crystal	symmetry	system	method	remark	result
Sc2TiVO6	R3	-	HLE16	not the ground state	total magnetic moment per atom 0.30 μB per atom
V3NbAl2N2	P3m1	-1.5% biaxial strain in the (11-20) plane	PET-OMat-S (machine-learned potential)	-	strain energy Es 6.445 meV per atom; mean biaxial stress (tension positive) -5.472 GPa
La6Bi3PSe2	C2/m	-	AM05	doubtful: it includes the strain energy of another functional's geometry	formation energy from the elements -1.42 eV atom⁻¹
Ba4Ni	Fdd2	-1% biaxial strain in the (001) plane	r2SCAN	-	atomic volume 51.3 Å³/atom
P2S3	Pnma	-	rev-vdW-DF2	-	lowest zone-center optical phonon frequency (negative if imaginary) -87.87 cm-1; strong optical absorption onset E_onset at 10 μm⁻¹ 1.722 eV; index of refraction n for 193 nm light 1.721; extinction coefficient at 193 nm 1.836
V7Mn	I4/mmm	-	MACE-MPA-0 (machine-learned potential)	-	elastic stiffness constant C44 43.80 GPa; Hill-averaged Poisson ratio 0.368; polycrystalline longitudinal elastic wave velocity vl 6.530 km s⁻¹; speed of sound (shear waves, polycrystal) 2.980 km s⁻¹; Debye temperature (elastic) 425.9 K
B3AlP4	Amm2	-	PET-OMat-S (machine-learned potential)	-	atomic volume 14.0 Å³/atom
marcasite-type CoN2	-	-	SCAN+rVV10	-	DOS near EF (about ±0.4 eV) 0.278 states/eV per atom; spin polarization around the Fermi energy -12.63 %; largest local magnetic moment (spin contribution) 0.485 μB